Simulation summary

ordered Ga0.5Al1.5O3 [R3], strained +4.5% in shear between [1-100] and [11-20] by DFT-PBE -> strain energy per atom 7.709 meV per atom, shear stress τ 6.033 GPa
AlVRe2 [F-43m], -1.5% [001] uniaxial strain by DFT-PBE (remark: doubtful: it includes the strain energy of another functional's geometry) -> strain energy per atom 2.503 meV per atom
SD-Li2PNO2, (010) plane strained biaxially by +1% by revPBE+D3(BJ) -> strain energy per atom 1.216 meV per atom, mean in-plane normal stress in the tension-positive convention 2.040 GPa
La2YLuO6 [Pm], +3% [100] uniaxial strain by DFT-PBE -> strain energy per atom 3.936 meV per atom, uniaxial stress σ (positive in tension) 2.966 GPa
thortveitite-type Cd2V2O7, (001) plane strained biaxially by -1.2% by PET-MAD-S 1.6 (machine-learned potential) -> strain energy per atom 1.052 meV per atom, mean in-plane normal stress in the tension-positive convention -1.040 GPa
HfSnS2Se2 [P3m1], +2% biaxial strain in the (0001) plane, other dimensions held by rev-vdW-DF2 -> strain energy per atom 8.143 meV per atom, mean in-plane normal stress in the tension-positive convention 2.673 GPa
ordered ZnS0.8Se0.2 [I-4m2], (001) plane strained biaxially by +2.4% by Stillinger-Weber (force field) -> strain energy per atom 7.021 meV per atom, mean in-plane normal stress in the tension-positive convention 2.359 GPa
Fe3Co6InAl2 [Immm], -2.4% biaxial strain in the (001) plane by DFT-PBEsol (remark: doubtful) -> strain energy per atom 18.66 meV per atom
ordered Sn0.5Ge0.5S1.5Se0.5 [P1], (001) plane strained biaxially by +3% by DFT-PBEsol -> strain energy per atom 1.077 meV per atom, mean in-plane normal stress in the tension-positive convention 0.247 GPa
ordered Sn0.125Si0.875 [Amm2], (001) plane strained biaxially by +1% by CHGNet 0.3.0 (machine-learned potential) -> strain energy per atom 0.791 meV per atom, mean in-plane normal stress in the tension-positive convention 0.601 GPa
YbMg2SbBi [P3m1], -1.5% [0001] uniaxial strain by SevenNet-l3i5 (machine-learned potential) -> strain energy per atom 0.955 meV per atom, uniaxial stress σ (positive in tension) -0.672 GPa
W3Se5S, 2D slab, both in-plane lattice constants changed by +2% by Stillinger-Weber (force field) -> strain energy per atom 11.35 meV per atom, mean normal membrane stress (tension positive) 2.842 N/m
tetragonal BaTiO3, -1.2% [110] uniaxial strain by rigid-ion Morse (force field) (remark: doubtful) -> strain energy per atom 1.375 meV per atom, uniaxial stress σ (positive in tension) -2.889 GPa
ordered LiTa0.5Nb0.5O3 [R3], strained +2.4% in shear between [0001] and [1-100] by SevenNet-0 (machine-learned potential) -> strain energy per atom 0.356 meV per atom, shear stress τ 0.403 GPa
RbAgO [I4/mmm], (100) plane strained biaxially by -1% by WC -> strain energy per atom 0.801 meV per atom, mean in-plane normal stress in the tension-positive convention -0.538 GPa
Sr3ZrTi2O9 [P-3m1], strained +0.75% in shear between [11-20] and [0001] by DFT-PBEsol -> strain energy per atom 0.258 meV per atom, shear stress τ 0.875 GPa
half-Heusler TiPtGe [F-43m], +2.4% uniaxial strain along [001], other dimensions held by DFT-PBE -> strain energy per atom 5.932 meV per atom, uniaxial stress σ (positive in tension) 4.540 GPa
Na2Ti2Sb2O [I4/mmm], biaxially strained by +3.6% in the (110) plane, cell otherwise fixed by MACE-MPA-0 (machine-learned potential) -> strain energy per atom 19.30 meV per atom, mean in-plane normal stress in the tension-positive convention 3.667 GPa
ordered Sn0.75Si0.25 [P-4m2], +1.6% strain along [110], no Poisson relaxation by PBEsol+D3(BJ) -> strain energy per atom 1.846 meV per atom, uniaxial stress σ (positive in tension) 1.236 GPa
SiGe2N4 [P21/m], +4.5% shear strain between [001] and [010] by PET-MAD-S 1.6 (machine-learned potential) -> strain energy per atom 6.105 meV per atom, shear stress τ 3.743 GPa
HfZr3O8 [Pm], -2.4% biaxial strain in the (001) plane by MACE-MPA-0+D3(BJ) (machine-learned potential) -> strain energy per atom 12.33 meV per atom, mean in-plane normal stress in the tension-positive convention -7.017 GPa
VS2, 2D slab, +3% in-plane uniaxial strain perpendicular to the shortest lattice vector by revPBE (remark: doubtful) -> strain energy per atom 6.840 meV per atom
Ti2NbRu4Al [R-3m], -0.8% biaxial strain in the (11-20) plane by PET-OMat-S (machine-learned potential) -> strain energy per atom 2.249 meV per atom, mean in-plane normal stress in the tension-positive convention -3.132 GPa
KLiHI [P4mm], +3% biaxial strain in the (100) plane, other dimensions held by DFT-PBE -> strain energy per atom 5.095 meV per atom, mean in-plane normal stress in the tension-positive convention 0.959 GPa